Calculated properties

At the r2SCAN ΔSCF on r2SCAN+rVV10 geometries level, a surface Zn atom (bonded to 4 O; 2.6 Å below the adsorbate-free surface's top heavy atom) beside the adsorbed product of the step O-H* + O-AlCl2* → (O)2AlCl* + HCl (earlier: AlCl3 monomer binds at O-H and loses Cl as HCl) on amorphous InGaZnO4 with 6.9 OH per nm² (coverage 0.86 per nm²) (remark: its lab check passed, but had no case like this; one small patch, and a learned potential made the glass; the surface is metastable, as it has a lower form; the product may have lower forms) shows a Zn 2p3/2 binding energy shift relative to the substrate peak of -0.02 eV, a Zn 2p3/2 initial-state shift vs. the substrate line of -0.11 eV and a Zn 2p3/2 core-level shift from the substrate line (final-state part only) of 0.09 eV. At the HSE06 level, C on O's site in HfO2 [Pca21] (on the O site with 3 Hf neighbours at a mean 2.10 Å, net spin 0 μB at charge 0 and 1 μB at charge -1, in a metastable form at charge -1) shows a generalized coordinate change ΔQ, charge states 0/-1 of 5.91 amu^½ Å and a largest single-atom relaxation between charge states 0 and -1 of 0.63 Å. At the r2SCAN level, tantalum trialuminide [I4/mmm, no. 139] (D0₂₂ lattice compressed along [001] under uniaxial stress, transverse and shear stresses relaxed) shows a d(Ta–Al) of the most stretched bond at compressive strain ε_c = 0% of 2.710 Å, a d(Ta–Al) of the most stretched bond at compressive strain ε_c = 0.8% of 2.714 Å, a d(Ta–Al) of the most stretched bond at compressive strain ε_c = 2% of 2.720 Å, a d(Ta–Al) of the most stretched bond at compressive strain ε_c = 4% of 2.731 Å, a d(Ta–Al) of the most stretched bond at compressive strain ε_c = 6% of 2.744 Å and a d(Ta–Al) of the most stretched bond at compressive strain ε_c = 8% of 2.760 Å. According to r2SCAN on HSE06 geometries, C_{Al}–La_{Al} in α-aluminium oxide (q = 0, S = 1/2, approximately C1 symmetry) has a summed spin population Σρ(Al) of 0.03 electrons, a summed spin population Σρ(C) of 0.69 electrons, a summed spin population Σρ(La) of 0.01 electrons and a summed spin population Σρ(O) of 0.27 electrons. According to rev-vdW-DF2//r2SCAN+rVV10, the reaction HBr(g) → HBr(surface, split or whole) on surface formed by adsorbing HBr on bare rutile SnO2(110) at an areal density of 0.8 nm⁻² (1.29 nm² supercell) (remark: not checked against measurements; sensitive to the slab's thickness) has an average reaction energy from zero to this coverage of -2.26 eV. According to r2SCAN on HSE06 geometries, In on Si's site next to interstitial Cr in diamond cubic Si [Fd-3m] (charge 0, spin 5/2, about C3v symmetry, nucleus: Si with 3 Si at 2.33 to 2.37 Å, 1 In at 2.60 Å and 1 Cr at 2.81 Å, 2.81 Å from the atom with the most spin, mean of 3 alike) has a spin-up minus spin-down electron count in the atom's Voronoi cell of 0.057 electrons. At the LAK on r2SCAN geometries level, an O atom (bonded to 2 In and 1 Zn; 2.69 Å from the defect) at an O vacancy with one H 2.5 Å away (charge -1; as H on metal; the missing O was bonded to 4 In; the metals nearest to the vacant site are In at 1.6 Å, In at 1.9 Å, In at 2.4 Å, In at 2.6 Å and Zn at 3.6 Å) in amorphous In-Zn mixed oxide with a molar In-to-Zn ratio of 2:1 (remark: such values missed their lab check; a learned potential made the glass; it may ionize in a larger cell; metals trap two of the electrons, and in HSE06 such forms are almost never as stable as charge +1) shows a NQCC C_Q for ¹⁷O of 4.37 MHz. According to rev-vdW-DF2, In_6 cluster supported on a MoSe2 monolayer (adsorbed without reacting with the surface) (remark: the same calculation in r2SCAN+rVV10 missed its lab check; a larger cell may hold a lower, longer shape) has an energy of the heaped or upright form relative to the flat-lying form of -0.09 eV. At the LC-ωPBE-D3(BJ)/SMD//B3LYP-D4 with no outer waters level, the aqueous conversion of [TaOF2(OH)2(H2O)]⁻ (distorted octahedral, singlet) to [TaOF2(OH)2]⁻ (square pyramidal, singlet) (balanced by liquid water) (remark: not checked against measurements) shows a standard ΔG at 25 °C of 4.4 kJ mol⁻¹. According to optB88-vdW on rev-vdW-DF2 geometries, an ordered monolayer of the aminosilane C16H21NSi (O-H* + R-SiMe2(NMe2) → O-SiMe2R* + HNMe2, R = biphenyl-4-yl) on 4H-polytype SiC(0001) with every topmost Si atom bearing one OH (remark: not checked against measurements; on the hexagonally stacked one of this polytype's two terraces; a small difference, which magnifies errors) has a reaction energy per additional molecule as coverage goes from 2.44 to 3.05 nm⁻² (negative if favourable) of -0.5 eV. According to r2SCAN with half a core hole, an O atom (of a hydroxyl; neighbours Zn at 2.06 Å (which has 4 O), In at 2.28 Å (5 O), In at 2.38 Å (5 O); H at 0.981 Å; 0.98 Å from the defect) at interstitial H (charge +1; as a hydroxyl; nearest metals Zn at 2.4 Å, In at 2.7 Å, In at 2.7 Å, Zn at 2.9 Å and Zn at 3.0 Å) in amorphous indium gallium zinc oxide with an atomic ratio of In:Ga:Zn = 2:1:3 (broadened by 1 eV, energy scale aligned to the experimental peak of ZnO) (remark: not checked against measurements; a learned potential made the glass) has an O K-edge XAS peak cross-section (1st of 2 peaks) of 0.82 Mb and a cross section at the 2nd of 2 maxima in the O K-edge NEXAFS of 1.47 Mb. At the DD-PBE0 on HSE06 geometries level, Si_{Zr}–Si_{Zr} in monoclinic zirconium oxide [P2_1/c, no. 14] (charge -1, spin 1/2, about C1 symmetry, nucleus: Zr with 7 O at 2.08 to 2.46 Å, with the most spin) (remark: not checked against measurements; this charge is never the stable one) shows a ⁹¹Zr quadrupole coupling constant C_Q of -31.8 MHz. At the r2SCAN level, the Mn-N pair (Mn on Mo's site and interstitial N) in molybdenum [Im-3m, no. 229] (cell with 108 lattice sites, defect–defect distance 1.85 Å, 4 bridging host atoms, N 5-fold coordinated to Mo) (remark: the functionals find different magnetic states; this functional magnetizes the host in some of these cells, perhaps spuriously) shows a local magnetic moment on Mn of 3.00 μB and a local magnetic moment on N of 0.03 μB. According to rev-vdW-DF2//r2SCAN+rVV10, the reaction AlI3* → Al vacancy + AlI3(g) at a top Al atom (originally bonded to 6 F) on α-AlF3(01-12) at its sixfold-coordinated site (1.92 nm² supercell) (remark: not checked against measurements; a state may be metastable) has a ΔE_des of the etch product of 2.29 eV. According to transition-state theory on RPBE with PBEsol's prefactor, an isolated Nb adatom at the A-type step (square microfacet) of Pd(111) (remark: the same calculation in r2SCAN+rVV10 missed its lab check on barriers; the adatom is metastable, as it's lower once it enters or rearranges the surface; the program warned about an electronic state; the slab's magnetism may be an artefact) has a k_edge per path for hopping along the step foot (T = 25 °C) of 0.56 s⁻¹, a k_edge per path for hopping along the step foot (T = 100 °C) of 220 s⁻¹, a k_edge per path for hopping along the step foot (T = 250 °C) of 190000 s⁻¹ and a k_edge per path for hopping along the step foot (T = 400 °C) of 8.3e+06 s⁻¹. According to ωB97M-V/SMD//B3LYP-D4, the aqueous-phase H2O2 oxidation of the Si(SiH3)(OH)2-SiH3 cluster model of Si at its Si-Si bond (1 explicit waters beyond the reactants, c(etchant) = 1 mol/L, multistep oxidation) (remark: this method missed its lab check) has an E_el(reactant complex) − E_el(separated reactants) of -33.9 kJ mol⁻¹, a ΔE_elec of TS1 (Si–O formation, 2 H transfers) vs. separated reactants of 46.7 kJ mol⁻¹, a ΔE_elec of the intermediate (adduct) vs. separated reactants of 18.3 kJ mol⁻¹, a TS2 electronic energy relative to the reactant asymptote, concerted Si-O formation, Si-Si and O-O cleavage with H transfer of 35.2 kJ mol⁻¹ and an electronic energy change from the isolated reactants to the product complex of -591.2 kJ mol⁻¹. According to r2SCAN, InGaZnO4 (R3m) doped with titanium to 4.9×10²⁰ atoms/cm³ (4% of the indium sites) (ordered uncharged dopants in a crystal with separate gallium and zinc layers, r2SCAN-optimized lattice of the undoped material, spin-orbit effects ignored) (remark: not checked against measurements) has an E_F − E_C (undoped host with the same number of electrons in jellium) of 0.789 eV. According to PBEsol, a lone V ad-atom on Hf(0001) has a d_min(adatom–Hf) at the saddle point of the lowest-energy hopping path of 2.62 Å, a height above the topmost atom of the clean surface at the saddle point of the lowest-barrier hop of 1.96 Å and an abs(m_s) of the adatom from Hirshfeld partitioning, saddle point of the lowest-barrier hop of 2.77 μB. According to rev-vdW-DF2, the reaction Rh(CH2CHCH2)3* → Rh(CH2CHCH2)2(CH2CHCH)* + H* on Rh(111) precovered with 5.1 O per nm² (1.57 nm² cell) (remark: this method missed its lab check on clean surfaces' barriers; an adsorbed state may be short-lived) has a reaction barrier measured from the adsorbed reactant of 0.78 eV. According to PBEsol on rescaled r2SCAN geometries, a free-standing 1.16 nm thick (010) film of Cu3Al [Pmmn, no. 59] (a shorter than b, 9 atomic layers, Al/Cu-terminated on both faces, 300 K, current along [001]) (remark: not checked against measurements) has a ballistic conductance divided by width (G_b/W) of 12.3 G₀/nm, a ballistic conductance per unit area of 0.824 ×10¹⁵ S/m², a ballistic conductance per unit area relative to bulk of 0.861 and a (σ/τ)/(σ/τ)_bulk at equal constant τ of 0.857. According to rev-vdW-DF2, the reaction NiCl* → Ni* + Cl* on Si-terminated NiSi2(111) precovered with 15.6 Ni per nm² (1.15 nm² cell) (remark: this method missed its lab check on clean surfaces' barriers; the saddle has no imaginary mode on a rigid slab; the clean surface was searched harder than the layer) has a change in apparent activation energy relative to the clean surface, both measured from the gas phase of 0.10 eV. At the r2SCAN level, Mg_{Ga}–S_{O} in monoclinic gallia (+1 charge state, on the gallium site coordinated by 6 O at 1.94 to 2.07 Å and the oxygen site coordinated by 3 Ga at 1.84 to 1.94 Å) (remark: such values missed their lab check, which had only other elements) shows an initial-state Ga 2p core-level shift ΔE_B with respect to the perfect crystal for the atom at 2.6 Å from the defect centre of 0.54 eV, an initial-state Ga 2p core-level shift ΔE_B with respect to the perfect crystal for the atom at 2.9 Å from the defect centre of 0.87 eV, an initial-state Ga 2p core-level shift ΔE_B with respect to the perfect crystal for the atom at 3.6 Å from the defect centre of 0.79 eV, an initial-state Ga 2p core-level shift ΔE_B with respect to the perfect crystal for the atom at 3.8 Å from the defect centre of 0.05 eV, an initial-state Ga 2p core-level shift ΔE_B with respect to the perfect crystal for the atom at 3.9 Å from the defect centre of -0.01 eV and an initial-state Ga 2p core-level shift ΔE_B with respect to the perfect crystal for the atom at 4.0 Å from the defect centre of 0.78 eV. At the RPBE on r2SCAN geometries level, a Ge_{Au} center in gold dialuminide [Fm-3m, no. 225] (remark: not checked against measurements) shows a solution energy of Ge relative to bulk Ge and bulk Au of 1.53 eV. At the PBEsol on r2SCAN+rVV10 geometries level, a shorted capacitor of polar (Pca21) Hf0.5Zr0.5O2 (001) between W(110) electrodes (8 cation planes thick, ordered alloy, bcc W strained to fit the film, single domain, polarization counted from cubic fluorite, with Ge in place of all the outermost cations at its top interface, at the top electrode) (remark: the same calculation in r2SCAN+rVV10 missed its lab check; an interface reacted; includes any change in the interface's bonding) shows a ferroelectric modulation of the electron barrier height (polarisation away from minus towards the electrode) of 1.20 eV.